Computed values

Formula & Space group & Method & net magnetic moment μ [μB per atom] \\
\hline
nickel beryllium hydride Ni₂BeH & I-4m2 & r²SCAN & 0.00 \\
tantalum vanadium silicide TaV₂Si & I-42m & r²SCAN & 0.00 \\
MnFe2Co3 & Cmmm & r²SCAN & 2.33 \\
KTlPb2S3 & P-1 & r²SCAN+rVV10 & 0.00 \\
Zn3Ga2Te2O12 & P1 & r²SCAN & 0.00 \\
zirconium silicide ZrSi₂ & Fddd & PBE & 0.00 \\
Sr₃SCl₄ & P6₃mc & r²SCAN & 0.00 \\
uranium boride UB & R-3m & r²SCAN & 0.00 \\